Simulation summary

amorphous SiO2 surface model (OH coverage = 4.1 nm⁻²), band of the symmetric Si-Cl stretch of Cl bonded to Si (one mode per cell) at the reacting site before the step O-SiHCl2* + H2O → O-SiHCl(OH)* + HCl (earlier: SiHCl3 binds at O-H and loses Cl as HCl), slab model with a cell area of 1.5 nm² / r²SCAN+rVV10 (remark: such values missed their lab check in r2SCAN+rVV10; one small patch, and a learned potential made the glass; less sure, as it couples to atoms that were held) / harmonic normal-mode frequency 503 cm-1 / harmonic frequency with H replaced by D 495 cm-1